Computed values

tetragonal CrPt (No. 123) was studied in MACE-MPA-0 (machine-learned potential) (remark: not the ground state; without LO-TO splitting), where its highest phonon wavenumber at q = 0 (without LO–TO splitting) equals 187 1/cm. tetragonal AgCu2GaS4 (No. 121) was studied in GGA-PBEsol, where its resistivity ρ at 300 K equals 41.3 μΩ-cm.